First-principles data

r2SCAN on r2SCAN+rVV10 geometries predicts that a surface Hf atom (bonded to 5 O, and to O of the adsorbate; 1.6 Å below the adsorbate-free surface's top heavy atom) beside intact adsorbed CF3COOH on hydroxylated monoclinic HfO2 (-111) facet with 2.3 terminal OH and 2.3 μ-OH groups per nm² (coverage 0.76 per nm²) (remark: at best metastable, as a reacted form is lower; a bond of the surface opens) has a ground-state QTAIM charge of Hf of 2.67 e and a Bader charge of Hf with the core hole (hole charge included) of 2.83 e. r2SCAN on r2SCAN+rVV10 geometries gives a Hf atom (in Cl2H2HfN; bonded to N and 2 Cl, and to 2 O of the surface) of the adsorbed product of the step O-HfCl3* + NH3 → O-HfCl2(NH2)* + HCl (earlier: HfCl4 binds at O-H and loses Cl as HCl) on α-cristobalite SiO2(101) with 4.9 single silanols per nm² (coverage 0.61 per nm²) (remark: the product may have lower forms) a ground-state QTAIM charge of Hf of 2.49 e, a Bader charge of Hf with the core hole (hole charge included) of 2.57 e and a core-hole-induced increase in the adsorbate's Bader electron count (overestimates CT) of 0.30. r2SCAN meta-GGA gives a Hf atom (bonded to 7 O at 2.06 to 2.35 Å and 1 N at 2.68 Å; 2.7 Å into the monoclinic HfO2(010) from the electrode's outer plane) in a stack of m-phase HfO2(010) film between TiN(001) contacts (remark: one small model of the interface; the stack has a lower, rebuilt form) a ground-state QTAIM charge of Hf of 2.71 e and an electron gain Δn at the core-hole site (bands within ~1 eV of E_F) of 0.48. r2SCAN meta-GGA gives Y substituting for Zr in ordered Hf0.5Zr0.5O2 [Pc] (polar orthorhombic phase, Hf and Zr in alternate (001) planes, charge -1, atom: Hf with 7 O at 2.04 to 2.28 Å, 3.7 Å from the defect) a Hf Bader charge q (ground state) of 2.64 e and a Bader charge difference Δq of Hf (defective minus pristine crystal) of -0.02 e.